Within HSE06, high-temperature La2WO6 is found to have a calculated energy band gap of 4.36 eV.
Within r²SCAN0, H-type lanthanum disilicate is found to have a calculated energy band gap of 8.03 eV.
V2SiB2O10 (space group C2) was studied in r²SCAN+U, where its calculated energy band gap equals 3.26 eV.
Within r2SCAN, CoNi2Cu (space group R-3m) is found to have a calculated energy band gap of 0.00 eV.
Within r2SCAN, lutetium scandate (space group #185) is found to have a calculated energy band gap of 3.37 eV.
Within r²SCAN+U, Nb3V3O8 (space group #31) is found to have a calculated energy band gap of 0.97 eV.
RbBiO2 (space group #15) was studied in DD-RSH-CAM with spin-orbit coupling, where its calculated energy band gap equals 3.98 eV.
Cs2Ag2Cu2TaVTe8 (space group P21) was studied in DD-r²SCANH with spin-orbit coupling, where its calculated energy band gap equals 1.50 eV.
B2AsP (space group #122) was studied in HSEsol, where its calculated energy band gap equals 1.79 eV.
Within HSE06, gallium nitride (space group #211) is found to have a calculated energy band gap of 2.56 eV. Experimentally, GaN (hexagonal, P63mc) has a band gap of 3.44 eV (298 K).
Within HSE06, Al4Si3O12 (space group #12) is found to have a calculated energy band gap of 6.58 eV.
Within HSE06, Li2NiIn2O5 (space group #15) is found to have a calculated energy band gap of 3.19 eV.